First-principles data

crystal & space group & case & functional & volume [Å³/atom] \\
\hline
O3-sodium cobalt oxide & R-3m, No. 166 & ε_[1-100] = +1%, uniaxial & WC & 9 \\
Sc2InN3 & C2/m & C2/m order with 44% unlike pairs & PBE & 12 \\
CaP6 & Pm-3m, No. 221 & - & PBEsol & 26 \\
Au4Ag5Sn3 & P3m1, No. 156 & - & PBEsol & 19 \\
NiAl5 & Immm, No. 71 & at 1.5 gigapascals & PET-MAD-S 1.6 (machine-learned potential) & 15 \\
LuScN2 & P4/mmm, No. 123 & - & PBE & 12 \\
Hg4ZnS5 & R3m & - & Stillinger-Weber (force field) & 24 \\
Sr6CN2Se & P4/mmm, No. 123 & - & PET-OMAD-S (machine-learned potential) & 25 \\